Calculated properties

With r²SCAN, we obtain for a P(Si) center in tetragonal zirconium silicate (ZrSiO4) (space group I4_1/amd) (charge -1, atom: Si with 4 O at 1.67 to 1.71 Å and 1 P at 2.32 Å, 2.3 Å from the defect) a Bader charge of Si (ground state) of 3.14 e and a change in the Bader charge of Si (from the perfect crystal) of -0.05 e.
With r2SCAN on r2SCAN+rVV10 geometries, we obtain for a surface Si atom (bonded to 3 N, and to C of the adsorbate; 0.5 Å above the adsorbate-free surface's top heavy atom; one of 2 alike) beside reacted GaMe3 (split into CH3Ga (on N) and 2 × CH3 (on Si)) on beta-Si3N4 (10-10) (clean surface) (0.76 nm⁻² coverage) (remark: other products may be lower) a Bader charge of Si (ground state) of 3.03 e, a Bader charge of Si (with the core hole, counting its charge) of 2.75 e and a range of the initial-state Si 2p3/2 shifts over the like atoms (highest less lowest) of 0.19 eV.
Calculations on vacancy-assisted Si migration in cubic rhodium aluminide (RhAl) (space group Pm-3m) (occupying the Al lattice site, associated with a missing Al atom) with r²SCAN yield a Bader charge of Si (in the lowest state) of 0.70 e, a magnetic moment of Si (in the lowest state) of 0 μB, a relaxation volume (in the lowest state) of -7.9 Å³, a shortest Si-Rh distance (in the lowest state) of 2.49 Å and a shortest Si-Al distance (in the lowest state) of 2.99 Å.
Calculations on a surface Si atom (bonded to 3 Si, and to Ga of the adsorbate; 1.1 Å below the adsorbate-free surface's top heavy atom) beside reacted GaMe3 (split into C2H6Ga (on Si) and CH3 (on Si)) on adsorbate-free Si(111) (2×2) surface with adatoms and rest atoms (0.65 nm⁻² coverage) with r2SCAN on r2SCAN+rVV10 geometries (remark: the real surface's full reconstruction is left out; other products may be lower) yield a Bader charge of Si (ground state) of 0.06 e and a Bader charge of Si (with the core hole, counting its charge) of -1.41 e.
With r2SCAN on r2SCAN+rVV10 geometries, we obtain for a Si atom (bonded to 2 F, and to O of the surface) of intact adsorbed SiF2 on OH-terminated amorphous HfO2 (6.7 OH nm⁻²) (0.84 nm⁻² coverage) (remark: one small patch, and a learned potential made the glass) a Bader charge of Si (ground state) of 1.72 e, a Bader charge of Si (with the core hole, counting its charge) of 2.17 e and an adsorbate's gain of Bader electrons with the core hole (which overstates the charge transfer) of 0.28.
With r2SCAN on r2SCAN+rVV10 geometries, we obtain for a surface Si atom (bonded to Si and 4 Ti, and to 2 C and Co of the adsorbate; level with the adsorbate-free surface's top heavy atom) beside intact adsorbed dicobalt hexacarbonyl tert-butylacetylene on bare C54-TiSi2(001) (coverage 0.64 per nm²) (remark: the thin slab distorts; the surface is metastable, as it has a lower form; partly dissociated, with a bond stretched by over 18%) a Bader charge of Si (ground state) of 0.55 e and a Bader charge of Si (with the core hole, counting its charge) of -0.33 e.
With r2SCAN on r2SCAN+rVV10 geometries, we obtain for a surface Si atom (bonded to Si and 2 Ge, and to O of the adsorbate; level with the adsorbate-free surface's top heavy atom) beside reacted HCHO (turned into CH3O (with H from the slab, on Si)) on dimerized (100) surface of Si0.5Ge0.5 with (2×1) periodicity and one hydrogen atom adsorbed on each dimer atom (0.82 nm⁻² coverage) (remark: one random arrangement of the alloy; other products may be lower) a Bader charge of Si (ground state) of 1.09 e and a Bader charge of Si (with the core hole, counting its charge) of 0.22 e.
Calculations on Cl on C's site next to P on Si's site in 4H-SiC (space group P63mc) (4H polytype, charge 0, on the C site with 4 Si at 1.88 to 1.90 Å and the Si site with 4 C at 1.89 to 1.90 Å, atom: Si with 3 C at 1.85 Å and 3 Si at 2.48 to 2.50 Å, 2.6 Å from the defect) with r²SCAN yield a Bader charge of Si (ground state) of 1.94 e and a change in the Bader charge of Si (from the perfect crystal) of -0.80 e.
Calculations on a Si atom (in Cl2HSi; bonded to H and 2 Cl, and to O of the surface) of reacted SiHCl3 (split into Cl2HSi (on Cu and O) and Cl (on Cu)) on bare Cu2O (111) substrate (0.81 nm⁻² coverage) with r2SCAN on r2SCAN+rVV10 geometries (remark: another termination may be more stable; the surface is metastable, as it has a lower form; includes a rearrangement of the slab; other products may be lower; less sure, as electrons probably drifted into a level that the hole pulls down) yield a Bader charge of Si (with the core hole, counting its charge) of 2.33 e and an adsorbate's gain of Bader electrons with the core hole (which overstates the charge transfer) of 0.45.
With r²SCAN, we obtain for the Si(Hf)–V(O) center in zircon-type hafnium silicate (charge 0, atom: Si with 5 O at 1.71 to 1.92 Å and 1 Si at 2.54 Å, part of the defect) a Bader charge of Si (ground state) of 3.18 e and a change in the Bader charge of Si (from the perfect crystal) of -0.01 e.
Calculations on a Si atom (in C3H9O5Si; bonded to 3 O, and to O of the surface) of the adsorbed product of the step O-SiMe(OMe)2* + O3 → O-Si(OMe)2(OOOMe)* (earlier: SiMe(OMe)3 binds at O-H and loses OMe as MeOH) on α-cristobalite SiO2(101) with 4.9 single silanols per nm² (coverage 0.61 per nm²) with r2SCAN on r2SCAN+rVV10 geometries (remark: the product may have lower forms) yield a Bader charge of Si (ground state) of 3.20 e, a Bader charge of Si (with the core hole, counting its charge) of 3.42 e and an adsorbate's gain of Bader electrons with the core hole (which overstates the charge transfer) of 0.22.
With r²SCAN, we obtain for Si migration by the vacancy mechanism in TaB2 (space group P6/mmm) (on Ta's site, paired with a vacancy of Ta) a Bader charge of Si (at the transition state) of 1.04 e, a magnetic moment of Si (at the transition state) of 0 μB, a relaxation volume (at the transition state) of 2.5 Å³, a shortest Si-B distance (at the transition state) of 2.11 Å and a shortest Si-Ta distance (at the transition state) of 2.44 Å.